DFT results

r2SCAN ΔSCF predicts that a Zn atom (neighbours O at 1.93, 1.95 and 2.03 Å; H at 1.65 Å; nearest metal Zn at 2.54 Å; 1.65 Å from the defect) at an O vacancy holding two H (charge 0; as two H on metals; the missing O was bonded to 1 In, 1 Ga and 1 Zn; nearest metals Zn at 2.1 Å, In at 2.1 Å, Zn at 2.7 Å, Ga at 3.0 Å and Ga at 3.1 Å) in melt-quenched amorphous InGaZnO₄ (quench rate 3 K/ps) (remark: not checked against measurements; a learned potential made the glass) has a Zn 2p XPS binding energy shift vs. the mean over Zn atoms in the defect-free film of 0.07 eV.

rev-vdW-DF2//r2SCAN+rVV10 gives the etch step (*O)3Si(OH) + HF(g) + NH3(g) → (*O)2SiF(OH) + *OH + NH3(g) (HF breaking the Si-O back bond, with NH3 as the proton's relay) on amorphous SiO₂ surface with 4.1 OH nm⁻² (initial Si site coordination: 4 O at 1.60/1.63/1.64/1.64 Å, A_cell = 1.45 nm²) (remark: r2SCAN+rVV10 missed its lab check on barriers; a better way to the gas may need less; a higher saddle may lie on the way; one patch of a glass that a learned potential made; one site of one small amorphous model; the saddle covers only a later part of the step; the surface is metastable, as it has a lower form) an E_a,overall (largest rise from any state to a later one, incl. desorption) of 1.11 eV.